With r²SCAN+D3(BJ), we obtain for ordered WSe<sub>1.25</sub>S<sub>0.75</sub> (Cm, no. 8) (+1.5% strain along the [010] axis, no transverse cell relaxation) a strain energy of 2.832 meV atom⁻¹ and an applied uniaxial stress (σ > 0 for tension) of 3.139 GPa. With DFT-r2SCAN, we obtain for CoNiSi2 (P21) (+2.4% biaxial strain in the (010) plane) a strain energy of 13.46 meV atom⁻¹ and an average in-plane stress (tensile positive) of 8.306 GPa. With DFT-r2SCAN, we obtain for ordered InCuHfSe<sub>2.5</sub>S<sub>0.5</sub> (Pm, no. 6) (+3% [100] uniaxial strain) a strain energy of 1.723 meV atom⁻¹ and an applied uniaxial stress (σ > 0 for tension) of 0.824 GPa. Calculations on SrMgSn<sub>2</sub>Se<sub>4</sub> (Cmmm, no. 65) ((100)-plane biaxial strain: +3%, cell clamped out of plane) with PET-OMAD-S (machine-learned potential) yield a strain energy of 16.69 meV atom⁻¹ and an average in-plane stress (tensile positive) of 3.208 GPa. Calculations on Zr<sub>3</sub>TaC<sub>2</sub>N<sub>2</sub> (R-3m, no. 166) ((0001) biaxial strain, ε = +2%) with PET-OMat-S (machine-learned potential) yield a strain energy of 13.23 meV atom⁻¹ and an average in-plane stress (tensile positive) of 8.595 GPa. With PET-OMat-S (machine-learned potential), we obtain for Zr<sub>3</sub>PbC (Cmcm, no. 63) ((010) biaxial strain, ε = -1.6%) a strain energy of 4.964 meV atom⁻¹ and an average in-plane stress (tensile positive) of -2.513 GPa. Calculations on InF<sub>3</sub> (R-3c, no. 167) ((0001) biaxial strain, ε = -1.5%) with DFT-PBEsol yield a strain energy of 1.093 meV atom⁻¹ and an average in-plane stress (tensile positive) of -0.262 GPa. Calculations on GaAl2P3 (Cc) (+1% uniaxial strain along [100]) with SevenNet-0 (machine-learned potential) yield a strain energy of 0.556 meV atom⁻¹ and an applied uniaxial stress (σ > 0 for tension) of 0.868 GPa.